Computed values

Within DFT-HSE06, Ga substituting for In in Sc2InAlC in P4/mmm (1 in 6) is found to have a N(E) within ~0.4 eV of E_F of 0.159 states/eV per atom.

Within DFT-HSE06, a hafnium atom occupying a cadmium lattice site in orthorhombic Cd2SnO4 (site fraction 1/8) is found to have a theoretical largest energy gap near the Fermi level of 1.579 eV and a theoretical HOMO-LUMO gap of 0.000 eV.

A palladium atom occupying a platinum lattice site in RhPt3Al4 in R3 (site fraction 1/12) was studied in MS1, where its N(E) within ~0.4 eV of E_F equals 0.415 states/eV per atom.

a (110)-oriented K3NbSe2Te2 surface in Fmm2 (16.2 Å slab) was studied in DFT-PBEsol, where its E_vac − E_VBM equals 5.14 eV.

a (100)-oriented RuRh2Pt surface in I-4m2 (7.6 Å slab) was studied in DFT-r2SCAN, where its theoretical E_g equals 0.00 eV.

Within DFT-r2SCAN, a (001)-oriented PtS2 surface in Fd-3m (10.0 Å slab) is found to have an E_vac − E_VBM of 5.84 eV.

a (010)-oriented In2Al2PSb3 surface in Cm (8.7 Å slab) was studied in HSEsol, where its electron affinity χ equals 3.86 eV.

Within DFT-PBEsol, a bismuth atom occupying a lead lattice site (site 1 of 3) in Pb5SnTe6 in P-3m1 (site fraction 1/15) (remark: doubtful) is found to have a substitutional energy of 0.76 eV.

Within PET-OMat-S (machine-learned potential), Zr2NiZn3 in P63/mmc (remark: without LO-TO splitting) is found to have a highest Γ-point phonon frequency of 277 cm^-1.

Pd4Pt4SiGe3 in I4mm was studied in DFT-r2SCAN, where its enthalpy of formation equals -0.51 eV per atom.

Within HSE06+D3(BJ), a two-dimensional structure of P in P-3m1 (1L) is found to have an electron affinity χ of 3.90 eV.

Within r2SCAN+rVV10, a platinum atom occupying a cobalt lattice site in Nb2CoSi2 in C2/m (site fraction 1/6) is found to have a substitutional energy of -0.08 eV.

A neutral fluorine interstitial defect in ordered Sn0.375Si0.625 in Pmm2 (cell size N_atoms = 32) was studied in WC, where its theoretical HOMO-LUMO gap equals 0.000 eV.

Within DFT-r2SCAN, a (11-20)-oriented La2Sc3 surface in R-3m (3.4 Å slab) is found to have an E_vac − E_F of 2.69 eV.

Within DFT-HSE06, the (110) surface of ScNi2Ga in Fm-3m (8.4 Å film) is found to have a N(E) within ~0.2 eV of E_F of 0.488 states/eV per atom.

Ti3MnO8 in Cm was studied in DFT-r2SCAN, where its bulk modulus K equals 199 GPa.